Calculations on the band of the skeletal bend at C bonded to O, two Ru and W (the 2nd highest in wavenumber of 3 such; one mode per cell) at the reacting site before the step W(CO)5* → W(CO)4* + CO* (earlier: W(CO)6 dissociates at its bond to CO) on bare Ru(0001) (1.0 nm² cell) with rev-vdW-DF2 (remark: such values missed their lab check in r2SCAN+rVV10) yield a vibrational frequency in the harmonic approximation of 381 cm^-1.

With r2SCAN molecular dynamics, we obtain for the recoil ejection of Br from the surface of germanium (100) (clean p(2×2) asymmetric-dimer starting surface, HBr uptake 0.8 nm⁻²) (outermost Br coordinated to 1 Ge of the surface, one run after a 3.839 eV kick straight out along the normal, lateral cell area 1.28 nm², 0 K) a local magnetic moment in the atomic spheres of the Br at 18.39 fs of 0.00 Bohr magnetons, a local magnetic moment in the atomic spheres of the Br at 38.19 fs of 0.00 Bohr magnetons, a local magnetic moment in the atomic spheres of the Br at 60.19 fs of 0.00 Bohr magnetons, a local magnetic moment in the atomic spheres of the Br at 90.99 fs of 0.00 Bohr magnetons and a local magnetic moment in the atomic spheres of the Br at 126.19 fs of 0.37 Bohr magnetons.

With r2SCAN+rVV10, we obtain for the etch step (*O)2SiF2 + Cl(g) → (*O)SiClF2 + *O• (Cl• breaking the Si-O back bond, from the Si side; once the site has reacted with 1 HF) on amorphous SiO2 film surface carrying 4.1 fluorine atoms per nm² (initial first coordination shell of one Si: F at 1.56, 1.57 Å and O at 1.60, 1.60 Å, in-plane cell area 1.45 nm²) (remark: not checked against measurements; one patch of a glass that a learned potential made; one site of one small amorphous model; the surface is metastable, as it has a lower form; without the halogen atom's spin-orbit coupling) an energy of adsorption before the reaction step (negative if bound) of -0.37 eV.

With HSE06 on r2SCAN geometries, we obtain for W-doped Zn2SnO4 (P4122), 6.25% W_Zn, 1.5×10²¹ cm⁻³ (dopants: neutral and periodic, site neighbors: 6 O, lattice: undoped r2SCAN, site symmetry: 2, SOC: off) (remark: not checked against measurements) an E_F − E_CBM of 1.380 eV.

With HISS, we obtain for the (B_Ga–Li_Ga) defect complex in gallium nitride GaN (M_tot = 1 μ_B at q = +1, M_tot = 0 μ_B at q = 0, metastable state at q = +1) (remark: the same atoms are lower as another defect; such barriers missed their lab check, and real ones can be far lower) a classical barrier for electron capture at charge state +1 (configuration-coordinate diagram) of 1.63 eV, a Marcus barrier for conduction-band electron capture by the +1 charge state of 1.86 eV, a classical h⁺ capture barrier (CCD curve crossing, q_initial = 0) of 0.00 eV and a ΔE_b for h⁺ capture (Marcus), initial charge state 0 of 0.01 eV.

Calculations on a single In adatom at an A step (with a square microfacet) of Al(111) with transition-state theory on RPBE with r2SCAN+rVV10's prefactor (remark: the same calculation in r2SCAN+rVV10 missed its lab check on barriers) yield a hopping rate per path along the step edge, at its foot, at 25 °C of 3.2e+09 s⁻¹, a hopping rate per path along the step edge, at its foot, at 100 °C of 1.2e+10 s⁻¹ and a hopping rate per path along the step edge, at its foot, at 250 °C of 5.2e+10 s⁻¹.

With DFT-r2SCAN, we obtain for an O atom (bonded to 3 In and 1 Ga at 2.02 to 2.32 Å) in indium gallium oxide (amorphous, 1 In per 2 Ga) (non-defective cell, melt-quench realization 5) (remark: such values missed their lab check; a learned potential made the glass; the sign means little, as η is near 1) a ¹⁷O NMR quadrupolar coupling parameter C_Q of 2.05 MHz and an electric field gradient asymmetry parameter of 0.97.

Calculations on the reaction C2H5* + H* → C2H6(g) (recombinative desorption) at two bonded surface atoms (In-C2H5 and N-H) on otherwise clean InN(11-20) (1.40 nm² cell) with rev-vdW-DF2//r2SCAN+rVV10 (remark: r2SCAN+rVV10 missed its lab check on barriers) yield an activation energy of 1.69 eV and an E_b,rev from an intermediate state of 1.51 eV.

With DFT-r2SCAN, we obtain for F segregated at the Σ7 (321)[-111] symmetric tilt grain boundary in fcc Cu (solute coverage of one atom per 0.96 nm²) (remark: this method missed its lab check) a solute binding energy at the most stable site relative to a substitutional site in bulk Cu, negative if bound of -1.05 eV.

With TASK, we obtain for Ga-on-Hf substitutional defect near the amorphous HfO2/amorphous In3GaZn2O8 heterointerface (layer: amorphous HfO2, distance from interface 2: 5.8 Å, bonded atoms: 6 O) (remark: one site in one model; a metastable level in HSE06; involves a charge at which the stack's own anions bond to each other; the same calculation in HSE06 missed its lab check) a thermodynamic charge-state transition energy (+1/0) measured from the valence band top of amorphous In3GaZn2O8 of 0.63 eV.

With r2SCAN-D4//ωB97X-D3(BJ), we obtain for the gas-phase abstraction Ru(CH3)Cp(CO)2 + CH3 → Ru(CH2)Cp(CO)2 + CH4 (remark: the same calculation in ωB97M-V missed its lab check on transition metals' reaction enthalpies) a H(products) − H(reactants) at 298 K of -22.9 kJ mol⁻¹.

With DFT-r2SCAN, we obtain for the 10 O atoms (those within 4 Å of the defect) at interstitial H (charge -1; as H on metal; nearest metals Ga at 1.6 Å, Zn at 2.9 Å, Zn at 3.1 Å, Ga at 3.2 Å and Zn at 3.4 Å) in gallium zinc oxide (amorphous, 1 Ga per 2 Zn) (remark: not checked against measurements; a learned potential made the glass; usually not the lowest form at this charge; without the cell's charged background, about 0.2 eV higher per unit of positive charge) a mean O 1s ΔBE (initial state, same atoms, defective minus defect-free) of -0.12 eV.

With r2SCAN+rVV10, we obtain for a short-circuited SrRuO3/PbTiO3/SrRuO3 (001) capacitor with a tetragonal P4mm film and RuO2-terminated electrodes (PbO-terminated film of 17 cation planes between cubic perovskite SrRuO3 electrodes strained to fit it, abrupt single-domain, a full Ca layer substituting the film's top terminal cations, P pointing toward the top electrode) (remark: the same calculation in HSE06 missed its lab check; sensitive to spin; a band edge is near the Fermi level in r2SCAN+rVV10, so carriers may spill into the film) an n-type SBH (polarization away from the interface) of 1.30 eV, an electron Schottky barrier height with polarization pointing toward the interface of 0.00 eV, a Schottky barrier for holes Φ_Bp (P away from the contact) of 0.66 eV and a Schottky barrier for holes Φ_Bp (P toward the contact) of 1.96 eV.

With rev-vdW-DF2 on r2SCAN+rVV10 geometries, we obtain for the reaction Ga-O + H2S → Ga-SH + H-O of one molecule with one Ga-O bond in vitreous Ga2O3 (for one 1.91 Å Ga–O bond chosen for its low-energy transition state, attacked Ga coordinated by 5 O, leaving O by 3 Ga, Ga–O–Ga angles 120° and 121° to that bond) (remark: not checked against measurements; a learned potential made the glass; the search is unsure in glasses with a metal) a relative energy ΔE of the reactant complex (free gas + empty glass = 0) of 0.14 eV.

Calculations on an O atom (neighbours Ga at 1.83 Å (which has 4 O), Ga at 1.93 Å (4 O), Ga at 2.11 Å (5 O); 1.51 Å from the defect) at an O vacancy (charge +2; the missing O was bonded to 3 Ga; nearest metals Ga at 1.9 Å, Ga at 1.9 Å, Ga at 2.1 Å, Ga at 3.2 Å and Zn at 3.5 Å) in gallium zinc oxide (amorphous, 2 Ga per 1 Zn) with r2SCAN with a full core hole (remark: such values missed their lab check; a learned potential made the glass; includes a lasting rearrangement of the glass) yield a chemical shift of the O K absorption edge onset vs. the same atom with the defect absent of 0.08 eV and an O K-edge XAS centroid shift vs. the same atom in the defect-free structure of -0.96 eV.

With ωB97X-D3(BJ), we obtain for the transition state of the gas-phase ligand exchange Ga(C2H5)3 + GeH4 → GaH(C2H5)2 + GeH3CH2CH3 (singlet path) a r_Ge–C (forming bond) of 2.36 Å and a Ge–C Mayer bond order (forming bond) of 0.48.

Calculations on Co_Ti in anatase (O2Ti) (M_tot = 1 μ_B at q = 0, M_tot = 2 μ_B at q = -1, metastable state at q = -1) with DD-r2SCAN (remark: the same atoms are lower as another defect; a lower electronic state was found; the host also self-traps holes; such barriers missed their lab check, and real ones can be far lower) yield a classical h⁺ capture barrier (CCD curve crossing, q_initial = -1) of 0.15 eV and a ΔE_b for h⁺ capture (Marcus), initial charge state -1 of 0.09 eV.

Calculations on an Mn atom dissolved interstitially in amorphous Si2N2O (in the +2 charge state, mean over the most stable site of each cell) with DFT-r2SCAN (remark: this method missed its lab check; a learned potential made the glass; the guest binds to a flaw of the glass in some cells) yield a distance from Mn to its nearest neighbor of 1.97 Å.

With DFT-r2SCAN, we obtain for P_Al in aluminum nitride AlN (charge -2, Cs symmetry, atom: the defect's P, with 2 N and 2 Al as neighbours) an on-site IFC along the stiffest principal axis (rest of the lattice fixed) of 18.1 eV/Å², an on-site force constant along the intermediate principal axis (all other atoms fixed) of 13.9 eV/Å² and an on-site force constant along the softest direction (all other atoms fixed) of 12.6 eV/Å².

With r2SCAN+rVV10, we obtain for the Co cluster of 6 atoms on β-Si3N4(10-10) carrying 4.5 NH2/nm² and 4.5 NH/nm² (unreacted on the surface) (remark: this method missed its lab check; may include a change of the surface itself; an atom lies within the surface; the flat form isn't level) a ΔE(upright or heaped − flat-lying) of -1.26 eV.

With HSE06 on r2SCAN+rVV10 geometries, we obtain for monoclinic (P21/c) Hf0.5Zr0.5O2 with Al on 12.5% of the cation sites and W on 6.25% of the cation sites (stress-free, one quasi-random Hf13Zr13Al4W2O64 cell) (remark: not checked against measurements) an E − E_Pca2_1 of -79.0 meV per formula unit.

Calculations on the reaction Si-O + HBr → Si-Br + H-O of one molecule with one Si-O bond in vitreous HfSiO4 (at one 1.6 Å bond selected for low transition-state and product energies, attacked Si coordinated by 4 O, leaving O by 2 Si, Si–O–Si angle 130°) with rev-vdW-DF2 on r2SCAN+rVV10 geometries (remark: barely checked against measurements; a learned potential made the glass; other bonds change too; probably about 0.2 eV too low, to judge by coupled cluster on molecules; the search is unsure in glasses with a metal; the highest of 2 saddles; includes the molecule's move from another atom, where it may react more easily; the attacked bond doesn't fully break; a higher saddle may lie on the way) yield an activation energy E_a from the lowest-energy pre-reaction state at the bond of 0.25 eV.

With DFT-r2SCAN, we obtain for NaCl-type Zn0.67Mg0.33O with Ca substituting 8.33% of the cations (stress-free, Zn28Mg16Ca4O48 SQS supercell, one configuration) (remark: the same calculation in HSE06 missed its lab check) a calculated E_gap (counting any defect levels) of 2.49 eV.

With PBE0-D3(BJ)//ωB97X-D3(BJ), we obtain for the gas-phase dissociative ionization e⁻ + La(NH2)(NMe2)2 → La(NH2)(NMe2)⁺ + NMe2 + 2 e⁻ (remark: not checked against measurements) a thermodynamic energy threshold E_thr at 0 K of 8.04 eV.

With PBEsol on r2SCAN geometries, we obtain for Be_Ta in tantalum nitride Ta2N (space group P-31m, No. 162) (remark: not checked against measurements) a defect formation energy of dissolved Be, chemical potentials fixed by bulk Be and bulk Ta of 2.30 eV.

Calculations on the gas-phase DEA channel ScCl3(thf) + e⁻ → Cl⁻ + ScCl2(thf) (thf: tetrahydrofuran) with PBE0-D3(BJ)//ωB97X-D3(BJ) (remark: not checked against measurements) yield a thermodynamic energy threshold E_thr at 0 K of 1.68 eV.

With DD-PBE0 on HSE06 geometries, we obtain for the (Sr_Hf–Y_Hf) defect complex in o-HfO2 (space group Pca2_1, No. 29) (charge 0, spin 1/2, about C1 symmetry, nucleus: Hf with 7 O at 2.06 to 2.20 Å, 2.12 Å from the atom with the most spin) (remark: a lower, rearranged state exists; the electron may be partly the host's own; the isotropic part lacks core polarization) an A_iso(¹⁷⁷Hf) of -20.7 MHz and a ¹⁷⁷Hf dipolar HFC A_dip (A∥ = A_iso + 2A_dip) of 0.58 MHz.

With rev-vdW-DF2 on r2SCAN+rVV10 geometries, we obtain for the reaction Ge-Se + HF → Ge-F + H-Se of one molecule with one Ge-Se bond in vitreous GeSe (a 2.37 Å bond chosen as representative, in a 107° Ge–Se–Ge bridge, with 2 Se and 2 Ge on the attacked Ge and 2 Ge on the leaving Se) (remark: the same calculation in r2SCAN+rVV10 missed its lab check on reaction energies; a learned potential made the glass) a product-state energy with the free molecule plus empty glass as the zero of energy (negative = more stable) of 0.51 eV.

With r2SCAN+rVV10, we obtain for an O atom (bonded to C, and to Ta of the surface) of intact adsorbed CF3COOH on clean cubic TaN(100) in a distorted geometry (adsorbate coverage of 0.65 per nm²) (remark: the thin slab distorts; the surface is metastable, as it has a lower form) a r(O-C) of 1.40 Å, an oxygen–tantalum bond distance to the surface of 2.03 Å and a height along the surface normal, measured from the adsorbate-free slab's topmost heavy atom of 1.4 Å.

Calculations on the transition state for diffusion of N into the Al-terminated RuAl(100) surface (the most weakly bound atom of an adsorbed layer of 5.6 N atoms/nm² (4 per cell), with the others left on the surface, between its most stable site on the surface and that up to 2.15 Å deep) with rev-vdW-DF2 (remark: the saddle leads to a state with another adatom moved) yield a height of N relative to the top atomic plane of the clean surface of -0.14 Å, a r(N–nearest Ru) of 1.92 Å, a shortest distance from this nitrogen atom to another nitrogen atom of the layer of 2.94 Å and a Bader charge on N of -1.26 e.

With ωB97M-V/C-PCM//B3LYP-D4, we obtain for Ge-Ge bond cleavage in GeH2(GeH3)-GeH3 (a cluster model of germanium) by HF2⁻ in aqueous solution (1 explicit waters beyond the reactants, c(etchant) = 1 mol/L, direct, no adduct) (remark: this method missed its lab check; with so few waters the separated reactants lie too high, so the etchant seems too reactive) a G_rel of the reactant complex (RC) at 25 °C, with the infinitely separated reactants set to zero of 39.1 kJ mol⁻¹, a Gibbs energy of the transition state relative to the separated reactants (2 Ge-F bonds form, Ge-Ge breaks and H transfer, 25 °C) of 147.6 kJ/mol and a ΔG of the product complex vs. separated reactants (25 °C) of 40.7 kJ mol⁻¹.

With DD-PBE0 on HSE06 geometries, we obtain for Hf on Ge's site next to Si on Ge's site in alpha-quartz GeO2 (space group P3121) (charge +1, spin 1/2, about C1 symmetry, nucleus: O with 1 Si at 1.60 Å and 1 Ge at 1.76 Å, 2.53 Å from the atom with the most spin) (remark: HSE06, which gave the structure, may spread the hole too far) an isotropic part of the ¹⁷O hyperfine tensor of -6.05 MHz, a ¹⁷O anisotropic HFCC A_aniso (A∥ = A_iso + 2A_aniso) of -19.5 MHz, a ¹⁷O quadrupole coupling constant of -6.08 MHz and a net spin within the atom's Voronoi cell of 0.107 electrons.